DFT results

## MgInGa2 (P4/mmm)
DFT (r2SCAN) results
shortest In–Ga distance: 3.03 Å
shortest Mg–Ga distance: 3.03 Å